| Crystal | Space group | Theory | Remark | Result |
|---|---|---|---|---|
| ScGa2Al3N6 | C2/m | DFT (PBEsol) | - | mean electronic relative permittivity 6.967 |
| NaAgAu2F8 | I422 | DFT (PBEsol) | - | mean electronic relative permittivity 3.672; long-wavelength refractive index (mean over directions) 1.916 |
| AlGa2P3 | Cmc21 | DFT (PBE) | - | mean electronic relative permittivity 9.563; long-wavelength refractive index (mean over directions) 3.092 |
| Al₃AsPSb | C222₁ | DFT (PBEsol) | doubtful | mean electronic relative permittivity 10.20; long-wavelength refractive index (mean over directions) 3.194 |